Crystal	Space group	Functional	Result
CoAu$_2$Pd	P4/mmm	MACE-MPA-0 (machine-learned potential)	elastic stiffness c44 73.80 GPa; ν (Hill average) 0.367; longitudinal sound velocity v$_l$ (polycrystalline) 3.678 km s⁻¹; transverse wave speed c$_T$ in a polycrystalline solid 1.684 km s⁻¹; Θ$_D$ (elastic) 225.8 K
C$_{24}$H$_{20}$O$_4$	P2$_1$/c	rVV10	computed minimum direct band gap 0.430 eV